tetragonal CuCdS₂ [P4̄m2] was studied in PET-OMat-S (machine-learned potential), where its mean atomic volume equals 21.6 Å³ per atom.

Within revPBE+D3(BJ), monoclinic silicon disulfide [P2₁/c] (ε_biax = +1% in the (100) plane) is found to have a frequency of the lowest Γ-point optical mode (negative values denote imaginary frequencies) of 91.12 cm-1.

Within GGA-PBEsol, orthorhombic Rb₂Se₃ [Cmc2₁] (-0.75% [010] uniaxial strain) is found to have a longest Rb–X distance (X = first-shell neighbor) of 3.921 angstrom and an average strain perpendicular to the loading direction of 0.221 %.

Within GGA-PBEsol, trigonal lanthanum yttrium oxide [P3m1] (2.5 GPa) is found to have a mean atomic volume of 14.4 Å³ per atom.